Task: estimate the G0W0+BSE result for BaSrScNbO6 (Cm).
Answer: binding energy E_bind of the lowest momentum-direct exciton 0.560 eV and refractive index at λ = 589 nm from the Bethe–Salpeter equation 2.227

Task: estimate the HSE06+BSE result for MgSO4 (I41/amd).
Answer: binding energy E_bind of the lowest momentum-direct exciton 1.214 eV and refractive index at λ = 589 nm from the Bethe–Salpeter equation 1.723
As measured, MgSO4 (phase not stated) has a refractive index of 1.56 (293 K).